Simulation summary

- monoclinic Ca2 Cu2 I5 O1 in #12: r2SCAN+rVV10 density 4.76 g/cm³, energy above competing phases 135 meV/atom, cohesive energy 3.47 eV/atom
- monoclinic ordered Hg0.4Zn0.6Se in #4: r2SCAN+rVV10 density 6.64 g/cm³, energy above competing phases 19 meV/atom, cohesive energy 2.58 eV/atom
- MgS in F-43m: r2SCAN+rVV10 density 2.08 g/cm³, cohesive energy 4.09 eV/atom; vs lab value: MgS (Fm-3m): density = 2.68 g/cm³ (pycnometry), cohesive energy = 4 eV per atom (from formation heats)
- rhombohedral Cs2 Rb2 Se1 in #166: r2SCAN meta-GGA density 2.49 g/cm³, energy above competing phases 73 meV/atom, cohesive energy 1.78 eV/atom, states at Fermi level 0.68 per eV per atom
- rhombohedral B2 O6 Pb1 Sr1 in #148: r2SCAN+rVV10 density 5.48 g/cm³, energy above competing phases 0 meV/atom, cohesive energy 5.82 eV/atom
- tetragonal Al4 Ga4 Os1 Ru3 in #99: r2SCAN meta-GGA density 8.83 g/cm³, energy above competing phases 41 meV/atom, cohesive energy 4.93 eV/atom, states at Fermi level 0.03 per eV per atom
- VCoSi in Pnma: r2SCAN meta-GGA density 6.41 g/cm³, energy above competing phases -32 meV/atom, cohesive energy 5.24 eV/atom, states at Fermi level 0.00 per eV per atom
- trigonal Ba3 Li2 O16 S2 Si2 Zr1 in #147: r2SCAN meta-GGA density 3.92 g/cm³, cohesive energy 5.66 eV/atom
- TiW in Fd-3m: GGA-PBEsol density 12.27 g/cm³, energy above competing phases 30 meV/atom, states at Fermi level 1.54 per eV per atom
- Ti3Pd2CdO in Fd-3m: r2SCAN meta-GGA density 7.85 g/cm³, energy above competing phases 104 meV/atom, cohesive energy 4.79 eV/atom, states at Fermi level 0.56 per eV per atom
- GaAl2Si2C2N3 in Imm2: r2SCAN meta-GGA density 3.86 g/cm³, cohesive energy 5.75 eV/atom
- orthorhombic H3 Ni1 Sc1 in #63: r2SCAN meta-GGA density 4.54 g/cm³, energy above competing phases -31 meV/atom, cohesive energy 3.65 eV/atom, states at Fermi level 0.31 per eV per atom